{"formula": "MnFeAl4", "sg": "P4/mmm", "xc": "r2SCAN", "shear modulus [GPa]": 90, "Young's modulus [GPa]": 215}
{"formula": "germanium ditelluride", "sg": "P-3m1", "xc": "r²SCAN+rVV10", "shear modulus [GPa]": 10, "Young's modulus [GPa]": 28}